Simulation summary

Task: estimate the PBEsol result for lanthanum nickel ruthenium germanide (LaNiRuGe2) in I-4m2, #119.
Answer: density of states within about 0.2 eV of the Fermi level 0.571 states/eV per atom, shear modulus (Hill average) 66.40 GPa, Young's modulus (Hill average) 169.3 GPa, elastic constant C11 204.5 GPa, elastic constant C12 93.19 GPa and elastic constant C13 95.47 GPa

Q: What does WC give for indium gold arsenide (InAuAs2) in C2/m, #12 (+0.8% biaxial strain in the (001) plane)?
A: The density of states within about 0.2 eV of the Fermi level is 0.250 states/eV per atom and the mean Fermi velocity is 8.782 10⁵ m/s.

Task: estimate the LAK result for the Fe-Pd-Ni compound Fe2Pd3Ni3 in Pm, #6 (-0.75% biaxial strain in the (001) plane).
Answer: density of states within about 0.2 eV of the Fermi level 0.642 states/eV per atom, spin polarisation near the Fermi level -62.60 % and largest spin moment on one atom 3.060 μB

Q: What does optB88-vdW give for KCu4S3 in P4/mmm (-2% biaxial strain in the (001) plane)?
A: The density of states within about 0.2 eV of the Fermi level is 0.442 states/eV per atom.